compound & space group & case & theory & remark & result & experimental value \\
\hline
HgCd2Te3 & Cc & - & strained cells' levels (r²SCAN, without spin-orbit coupling) & - & hole deformation potential 2.4 eV & - \\
rhombohedral Sr$_2$SbCl & R$\bar{3}$m & - & HSE06 & - & calculated minimum vertical gap between the valence and conduction bands 1.58 eV & - \\
monoclinic CuMgInTe$_3$ & Cm & - & HSE06 & - & largest eigenvalue of the κ$_l$ tensor at room temperature (HSE06 + BTE) 6.91 W/m·K & - \\
tetragonal Ag$_2$ZnSnTe$_4$ & I$\bar{4}$ & - & G₀W₀@r²SCAN & - & N$_v$*K* (electrons, G_0W_0) 0.9; G₀W₀ conduction-band effective mass in the light-mass direction 0.09 m_e; largest principal electron effective mass (G₀W₀) 0.09 m_e; assured Fermi surface complexity factor for electrons from G0W0 0.9; assured conduction-band density of states effective mass in the G0W0 approximation 0.08 m_e & - \\
monoclinic Mg$_3$TeSe$_2$ & Cc & - & an optimally tuned hybrid with spin-orbit coupling & - & calculated band gap 4.1 eV & - \\
orthorhombic MgCd$_3$S$_4$ & Pmn2$_1$ & - & r²SCAN+rVV10 & - & volumetric mass density 4.17 g cm⁻³; energy relative to competing phases 13 meV atom⁻¹; E$_{coh}$ per atom 3.27 eV per atom & - \\
tetragonal MgHg$_2$CdTe$_4$ & I$\bar{4}$2m & temperature: 300, grain: 20 & Boltzmann equation in PBEsol & - & average lattice thermal conductivity at room temperature from the Boltzmann transport equation (PBEsol) 1.06 W/m·K; lattice thermal conductivity along the least conductive direction at room temperature (BTE, PBEsol) 0.88 W/m·K; lattice thermal conductivity anisotropy κ$_{max}$/κ$_{min}$ at room temperature (PBEsol, BTE) 1.31; mean relative phonon linewidth at room temperature (BTE, PBEsol) 4.51 %; κ$_C$/(κ$_P$ + κ$_C$) at room temperature (PBEsol phonon BTE) 6.52 %; average lattice thermal conductivity for a grain size of 20 nm at room temperature (BTE, PBEsol) 0.449 W/m·K & - \\
orthorhombic UTcC$_2$ & Pnma & - & r²SCAN, quasi-harmonic to first order & - & r²SCAN orientation-averaged coefficient of linear thermal expansion at room temperature 5.9 ppm/°C; r2SCAN average linear TEC in the range 300–1000 K 7.0 ppm/°C; thermodynamic Gruneisen parameter γ$_{th}$ at room temperature from the r2SCAN meta-GGA 1.59; r2SCAN thermal pressure coefficient at room temperature 4.35 MPa/K & - \\
monoclinic ZrO2 & P21/c & bands: hse06, direction: fastest, kelvin: 600, field: 100, length: 50, alpha: 0.07 & ensemble Monte Carlo (on r²SCAN's valleys corrected by HSE06, with an input set by hand) & with an input chosen by hand, still rising where the simulation ends & electron peak velocity v$_{peak}$ at 600 K 0.993 10⁷ cm/s & - \\
GeO2 & Fdd2 & (101) surface & r2SCAN & - & γ$_{surf}$ 0.2 J/m^2 & - \\
tetragonal PdPt$_4$Sb$_2$ & I4/mcm & - & r²SCAN+rVV10 & - & mean atomic volume 19 Å3/atom & - \\
milotaite (PdSbSe) & - & - & r2SCAN & - & volumetric mass density 7.82 g cm⁻³; energy relative to competing phases -71 meV atom⁻¹; E$_{coh}$ per atom 3.49 eV per atom; N(E$_F$) 0.42 per eV per atom & density = 8.09 g/cm³ (milotaite, calculated from X-ray cell) \\
antiperovskite Mn3IrN & Pm-3m & - & time-dependent r²SCAN & - & main EELS peak energy (TDDFT) 25.1 eV & - \\
monoclinic BaMnP$_2$O$_7$ & P2$_1$/c & - & r²SCAN+U & - & rigidity modulus 32 GPa; elastic modulus 82 GPa & - \\
Sr2Ca2P2O & I4/mmm & - & r2SCAN & - & mean atomic volume 23 Å3/atom & - \\
triclinic Cu$_3$ZnV$_4$O$_{14}$ & P1 & - & r²SCAN+U & without scattering by spins & a-axis lattice thermal conductivity κ$_{lat}$ at room temperature (r2SCAN+U, phonon BTE) 1.51 W/m·K; lattice contribution to the thermal conductivity along b at room temperature (Peierls–Boltzmann equation, r2SCAN with a Hubbard U correction) 1.46 W/m·K; κ$_{ph}$ ∥ c (300 K, BTE, r2SCAN with Hubbard U) 1.87 W/m·K; r2SCAN+U Boltzmann-transport lattice thermal conductivity κ$_l$ along the highest-κ direction at room temperature 1.88 W/m·K; directionally averaged isotopically pure lattice thermal conductivity κ$_{lat}$ at room temperature from the Boltzmann transport equation with r²SCAN+U 1.56 W/m·K & - \\
orthorhombic Mg$_3$AsN & Pnma & - & r2SCAN & - & volumetric mass density 3.59 g cm⁻³; energy relative to competing phases -34 meV atom⁻¹ & - \\
YPd7As2 & I4/mmm & (116) surface & r2SCAN & - & γ$_{surf}$ 1.1 J/m^2 & - \\
rhombohedral Al$_4$B$_6$O$_{15}$ & R3 & - & HSE06 & - & κ$_L$ along the highest-κ$_L$ direction (HSE06, 300 K) 22.16 W/m·K & - \\
cubic ZnTe & F$\bar{4}$3m & - & perturbation theory (r²SCAN) & - & high-frequency dielectric constant used as input to AMSET 7.8 & - \\
alpha-BiB$_3$O$_6$ & C2 & - & r2SCAN & - & calculated E$_P$ at the smallest direct gap 1.32 eV & - \\
chalcopyrite ZnSiSb$_2$(110) surface & - & - & r²SCAN+rVV10 & - & γ$_{surf}$ 0.8 J/m^2 & - \\
tetragonal CuHg$_2$GaS$_4$(110) surface & I$\bar{4}$ & - & r2SCAN & - & γ$_{surf}$ 0.5 J/m^2 & - \\
α-Mg$_2$V$_2$O$_7$ & - & - & Meep, on r²SCAN with the gap of HSE06 & - & wire-grid extinction ratio (ER) at λ = 193 nm 33.4 dB; transmission of the wire grid at 193 nm 30 % & - \\